Computed values

Compound, Space group, System, Functional, Remark, Result
monoclinic ZrO2, P21/c, "Mg on Zr's site next to Ti on Zr's site, charge -1, spin 1/2, about C1 symmetry", HSE06, this charge is never the stable one, total spin population on the Mg atoms 0.00 electrons; total spin population on the O atoms 1.03 electrons; total spin population on the Ti atoms 0.00 electrons; total spin population on the Zr atoms -0.03 electrons
wurtzite GaN, -, "Ga_i–P_N, charge +3, Cs symmetry, local vibrational mode: the 2nd highest of 3, in a phonon gap", r2SCAN, -, vibration angle of the defect's P atom with respect to the c-axis 24 °
"NH2/NH-terminated β-Si3N4(0001) (6.0 NH2 nm⁻², 6.0 NH nm⁻²)", -, "band of the free N-H stretch of hydrogen-bonded NH2 bonded to Hf and Si (the lower in wavenumber of 2 such; one mode per cell) at the reacting site before the step N-H* + N-Hf(NH2)3* → (N)2Hf(NH2)2* + NH3 (earlier: HfCl4 binds at N-H and loses Cl as HCl, then NH3 replaces the grafted group's Cl with NH2, releasing HCl (three times)), cell area 1.5 nm²", PBEsol, such values missed their lab check in r2SCAN+rVV10, band position (harmonic approximation) 3397 cm⁻¹
acid hydrolysis of the Si–O bond in the SiO2 cluster model Si(OH)F2-OSiH3 by aqueous H3O⁺, -, "plus 2 explicit H2O, etchant conc. 1 M, proceeding associatively", ωB97M-V/SMD//B3LYP-D4, "this method missed its lab check; probably too high, as the hydronium must stay beside the bond", "ΔG(separated reactants → reactant complex) at 25 °C 28.2 kJ mol⁻¹; free energy of the Si–O bond-forming transition state TS1 relative to the isolated reactants at 25 °C 55.6 kJ mol⁻¹; ΔG for forming the first intermediate, an adduct, from the separate reactants at 25 °C 50.5 kJ mol⁻¹; free energy of the hydrogen-transfer transition state TS2 with respect to the isolated reactants at 25 °C 76.6 kJ mol⁻¹; relative free energy at 25 °C of the adduct formed as the second intermediate, with the sum of the isolated reactants set to zero 70.9 kJ mol⁻¹; Gibbs free energy of TS3 (H transfer) relative to the separated reactants at 25 °C 74.3 kJ mol⁻¹"
single-layer NbOI2 sheet with the NbOI2-type lattice, -, "biaxially strained by -1%, initialized in a polar state and then relaxed", HSE06 on r²SCAN+rVV10 geometries, not checked against measurements, calculated VBM–CBM gap 1.60 eV
crystalline InAlP2 (P-4m2) with 6.8×10²⁰ cm⁻³ of Be impurities at 6.25% In-site occupancy, -, "ordered-alloy model without spin-orbit coupling, periodic arrangement of neutral dopant atoms, undoped bulk r2SCAN cell dimensions", HSE06 on r²SCAN geometries, not checked against measurements, EV − EF (undoped host with the same number of holes in jellium) 0.233 eV
intermediate of the gas-phase ligand exchange Pt(CH2CHCH2)2 + SiH3N(CH3)2 → Pt(CH2CHCH2)(N(CH3)2) + SiH3CH2CHCH2, -, "spin multiplicity 1, containing both the breaking and the forming bonds", ωB97X-D3(BJ), -, "entropy with respect to the infinitely separated reactants (298 K, 1 bar) -200.3 J/(mol K); net Hirshfeld charge on the first reactant moiety 0.28 e"
adsorbed (CH3)2NNH2 splitting into adsorbed N(CH3)2 and NH2 on Ru(0001) predosed with 1.3 PhEt per nm², -, "1.59 nm² cell, PhEt: ethylbenzene", r²SCAN+rVV10//rev-vdW-DF2, the same calculation in rev-vdW-DF2 missed its lab check on clean surfaces' barriers; any barrier to entering the layer is left out, TS energy vs. gas-phase reactant -1.20 eV
heavily sulfur-doped SnO2 (P42/mnm) with 1.04% oxygen-site substitution (5.7×10²⁰ cm⁻³), -, "dopants neutral and periodically arranged, cell fixed at undoped r2SCAN, Wyckoff site symmetry m, no SOC", r2SCAN, "not checked against measurements; another form is close in energy, and other methods may prefer it", "root-mean-square matrix element for electron scattering by dopants, multiplied by the cell volume, at wavevector transfer 0.57 Å⁻¹ and 1.07 eV from the band edge 28 eV Å³"
O4SiZr, I41/amd, "point defect La_Zr, charge +1, spin 1, about C1 symmetry, nucleus: Zr with 8 O at 2.05 to 2.31 Å, 2.11 Å from the atom with the most spin", HSE06, the defect's images may have set the spin's place; the isotropic part is numerically unsure by about 3 MHz; the isotropic part lacks core polarization, a_iso(⁹¹Zr) 5.44 MHz
reaction Cu(hfac)(cod)(g) + 1/2 [AlCl3]2(g) + 10 H2(g) → CuAl(s) + cod(g) + CH3CCH(g) + C2H4(g) + 3 HCl(g) + 2 H2O(g) + 6 HF(g), -, "cod: 1,5-cyclooctadiene, hfac: hexafluoroacetylacetonate", rev-vdW-DF2, "this method missed its lab check, putting depositions too far uphill", "reaction energy (electronic) 0.62 eV; Gibbs reaction energy at 200 °C, all gases at 1 bar each -1.27 eV; Gibbs reaction energy at 300 °C, all gases at 1 bar each -1.89 eV; Gibbs reaction energy at 400 °C, all gases at 1 bar each -2.47 eV"
"the aqueous conversion of [Ba(NH3)(OH)(H2O)6]⁺ (distorted dodecahedral, singlet) to [Ba(NH3)(OH)(H2O)5]⁺ (capped octahedral, singlet)", -, balanced by liquid water, ωB97M-V/SMD//B3LYP-D4 with no outer waters, not checked against measurements, standard-state Gibbs free energy change (25 °C) 13.0 kJ mol⁻¹
a regular Si-Si bond near the interface of SiO2 on relaxed Si0.75Ge0.25(001), -, "0.5 Å into the Si0.75Ge0.25 from interface 1, at a site bonded to 1 Ge + 1 O + 2 Si, Fermi level at the VBM of Si0.75Ge0.25", r2SCAN, one site in one model; not checked against measurements, "formation energy from the neutral site as built, charge 0 0.00 eV"
fluorinated m-HfO2(001) with 7.6 bridging F/nm², -, "F atom (in C5HF6O2; bonded to C, and to Hf of the surface) of reacted hexafluoroacetylacetone (enol) (split into C5HF6O2 (on Hf) and H (on O)), surface concentration Γ = 0.95 nm⁻²", HSE06 ΔSCF on r²SCAN+rVV10 geometries, "not checked against measurements; one of several forms of this termination; the surface is metastable, as it has a lower form; other products may be lower", "F 1s binding energy shift with respect to F bonded to C in Hhfac vapor, average of 3 like atoms -0.46 eV"
Si2N2O, Cmc21, "Mn on Si's site, net spin 3 μB at charge 0 and 4 μB at charge -1", HSE06, such values missed their lab check, "structural relaxation energy of the q = 0 state from the atomic positions of the q = -1 state 0.92 eV; Huang–Rhys factor for lattice relaxation after the charge-state change -1 → 0, evaluated in charge state 0 15; effective harmonic phonon energy of the q = 0 potential energy curve in the 0/-1 configuration coordinate diagram 52 meV; structural relaxation energy of the q = -1 state from the atomic positions of the q = 0 state 1.00 eV; Huang–Rhys factor for lattice relaxation after the charge-state change 0 → -1, evaluated in charge state -1 17; effective harmonic phonon energy of the q = -1 potential energy curve in the 0/-1 configuration coordinate diagram 51 meV"
amorphous In-Ga-Zn oxide (In:Ga:Zn = 1:2:1), -, "Zn atom (bonded to 5 O; 3.41 Å from the defect) at an O vacancy (charge +2; the missing O was bonded to 1 In, 1 Ga and 1 Zn; nearest metals Ga at 1.9 Å, Zn at 2.1 Å, In at 3.0 Å, In at 3.1 Å and In at 3.4 Å)", r2SCAN, "not checked against measurements; a learned potential made the glass; the structure isn't a minimum in HSE06; includes a lasting rearrangement of the glass; without the cell's charged background, about 0.2 eV higher per unit of positive charge; with the core hole its sign may differ", initial-state Zn 1s core-level binding energy shift relative to the Zn average in the defect-free film 0.18 eV; initial-state Zn 1s core-level binding energy shift relative to the same atom in the defect-free structure 0.23 eV
"V_O complex with 2 N replacing 2 neighboring O, near the a-HfO2/a-In2O3 interface", -, "d_int = 0.6 Å (in a-In2O3, from interface #1)", HSE06, one site in one model, total spin moment in charge state +6 0.00 μ_B
diamond-cubic Ge, Fd-3m, "N_Ge–C_Ge, at the measured lattice, charge -2, spin 1/2, about C1 symmetry, nucleus: Ge with 3 Ge at 2.49 to 2.53 Å, with the most spin", HSE06, probably depends on the cell's size; the isotropic part lacks core polarization, ⁷³Ge A-tensor principal component with the smallest absolute value -198 MHz; ⁷³Ge hyperfine principal value A2 (ordered by magnitude) -199 MHz; ⁷³Ge A-tensor eigenvalue of largest magnitude -223 MHz
wurtzite AlN, -, "Ge_Al–B_Al, charge 0, spin 1/2, about C1 symmetry, nucleus: Al with 4 N at 1.85 to 1.90 Å, 3.24 Å from the atom with the most spin", DD-PBE0 on HSE06 geometries, this charge is never the stable one; the isotropic part lacks core polarization, isotropic component of the aluminum-27 hyperfine interaction 38.4 MHz; axial part b of the aluminum-27 hyperfine interaction (A∥ = A_iso + 2b) 2.79 MHz
alpha-Ga2O3, R-3c, "interstitial Mg, charge +2, no free-carrier scattering, averaged over directions", HSE06 (partly with r²SCAN force constants) + T-matrix and Boltzmann transport, the same calculation in r2SCAN missed its lab check on dopants that give free carriers; the defect's scattering is probably a little low, "defect concentration giving ΔκL/κL,0 = −10% at 300 K 4.6e+19 cm^-3; defect concentration giving ΔκL/κL,0 = −50% at 300 K 8.3e+20 cm^-3"
"one N2 molecule on free-standing graphene with a 16-atom hole (four rings, fused as in pyrene) whose 10 rim atoms are replaced by O", -, -, rev-vdW-DF2 on r²SCAN+rVV10 geometries, r2SCAN+rVV10 missed its lab check on the few such cases measured, E(physisorbed system) − E(clean surface) − E(free adsorbate) -0.103 eV
the reactant complex of the gas-phase protolysis Pt(acac)2 + HN(CH3)2 → Pt(N(CH3)2)(acac) + Hacac, -, "singlet; Hacac: acetylacetone (enol), acac: acetylacetonate", ωB97M-V//ωB97X-D3(BJ), not checked against measurements, "enthalpy minus the summed enthalpies of the isolated reactants, all at 298 K -36.0 kJ mol⁻¹"
unmodified molybdenum (110), -, "ordered monolayer of the carboxylic acid C8H8O2 (R-COOH → RCOO* + ½ H2, R = benzyl)", BEEF-vdW on rev-vdW-DF2 geometries, "not checked against measurements; a small difference, which magnifies errors; at one density or more, a carboxylate has bent over, and binds through its carbon too", "ΔE per added molecule (3.58 → 4.09 molecules/nm², ΔE < 0 favorable) -2.3 eV; ΔE per added molecule (4.09 → 4.77 molecules/nm², ΔE < 0 favorable) -1.1 eV"
CH3CH2CH3 on the (111) surface of platinum, -, -, optB88-vdW//rev-vdW-DF2, the same calculation in rev-vdW-DF2 missed its lab check on binding energies, "ΔG of adsorption at 200 °C and a pressure of 10 Pa, harmonic adsorbate model 0.56 eV; ΔG of adsorption at 300 °C and a pressure of 10 Pa, harmonic adsorbate model 0.78 eV; ΔG of adsorption at 400 °C and a pressure of 10 Pa, harmonic adsorbate model 0.99 eV"
rhodium (100) surface with adsorbed C2H4, -, surface cell area 1.16 nm², optB88-vdW//rev-vdW-DF2, "at best metastable in rev-vdW-DF2; a forced packing, past saturation", "average chemisorption or physisorption energy per adsorbate at 7.7 per nm², negative if bound -0.38 eV"
hydroxylated (101) face of α-cristobalite SiO2 with 4.9 OH nm⁻² present as single silanols, -, "band of the C-H stretch of CH bonded to two C and O (3 modes per cell) at the reacting site after the step O-H* + Hf(OiPr)4 → O-Hf(OiPr)3* + iPrOH, cell area 1.6 nm²", r²SCAN+rVV10, such values missed their lab check in r2SCAN+rVV10; the product may have lower forms, intensity-weighted average harmonic wavenumber 2973 cm⁻¹; Morse estimate of the anharmonic vibrational wave number 2837 cm⁻¹; ω_harm (D in place of H) 2188 cm⁻¹
interstitial H near the interface of orthorhombic HfO2(100) on amorphous SiO2, -, "1.5 Å into the amorphous SiO2 from interface 2, bonded to 1 O at charge +1, bonded to 1 Hf + 1 Si at charge -1, Fermi level at the VBM of orthorhombic HfO2, against H2 molecules", HISS, one site in one model; not checked against measurements, formation energy for a defect charge of +1 -4.97 eV
CeO2, Fm-3m, "(110) cleavage, C1 (fluorite) structure, split between adjacent atomic planes spaced 1.92 Å, Ce and O in the top layer of each half", r2SCAN, on a k-mesh that may miss the band edges, calculated Eg with the two halves rigidly pulled apart by 0.15 Å 2.07 eV; calculated Eg with the two halves rigidly pulled apart by 0.3 Å 1.95 eV; calculated Eg with the two halves rigidly pulled apart by 0.45 Å 1.85 eV; calculated Eg with the two halves rigidly pulled apart by 0.52 Å 1.82 eV; calculated Eg with the two halves rigidly pulled apart by 0.6 Å 1.78 eV; calculated Eg with the two halves rigidly pulled apart by 0.8 Å 1.70 eV
Si adatom on single-layer 1T-ZrS2, -, -, r²SCAN+rVV10, may depend on the cell and k-mesh, "shortest distance to an S atom at the most stable adsorption site 2.33 Å; vertical distance above the outermost atom of the clean surface, at the minimum-energy site 1.17 Å; atoms-in-molecules (AIM) charge at the lowest-energy site 1.30 e; magnitude of the adatom's Hirshfeld magnetic moment (spin only) at the lowest-energy site 0.01 μ_B"
diamond cubic Si, -, "N_i–C_i, net magnetization 1 μB (q = 0), 0 μB (q = -1)", r2SCAN, such energies were too low in their lab check, "photon energy of vertical emission on electron capture at charge 0, if radiative 0.09 eV; vertical optical ionization energy, electron to the conduction band, initial charge state -1 0.23 eV; vertical transition energy for radiative hole capture, initial charge state -1 0.54 eV; vertical optical ionization energy, hole to the valence band, initial charge state 0 0.68 eV"
the aqueous cleavage of the Al-O bond of AlF2(H2O)-OAl(OH)2(H2O) (a cluster model of Al2O3) by H2O2 (keeping its O-O bond), -, "3 further explicit waters, etchant at 1 mol/L, a path on which the metal first binds the new group", LC-ωPBE-D3(BJ)/SMD//B3LYP-D4, "this method missed its lab check; includes the metal's uptake of water; the metal may hold too few waters; forms with a further bridge, which can be much lower, were left out", "ΔG(separated reactants → reactant complex) at 25 °C -32.3 kJ mol⁻¹; free-energy difference at 25 °C (first intermediate, with the bond intact and a non-water entering group attached to the metal, minus separated reactants) -24.6 kJ mol⁻¹; ΔG(separated reactants → TS2) at 25 °C with 2 H transfers in TS2 -1.9 kJ mol⁻¹; G_rel of intermediate 2 after coordination of a new non-water ligand to the metal and before bond cleavage (25 °C, reference: separated reactants) -18.0 kJ mol⁻¹; TS3 free energy vs. free reactants (Al-O bond rupture, 25 °C) 30.2 kJ mol⁻¹"
bare rutile GeO2(110), -, "ordered monolayer of the phosphonic acid C8H19O3P (R-PO(OH)2 → RPO3H* + H*, R = octyl, H* on a surface anion), packing density 4.2 molecules/nm², 3 per supercell", rev-vdW-DF2, "this kind of calculation missed its lab check; sensitive to the slab's thickness; such tilts were far too large; not every molecule is bonded to the surface; a proton has passed between the heads, so the equation gives their average form", average angle between the molecular tails and the surface normal 38.7 °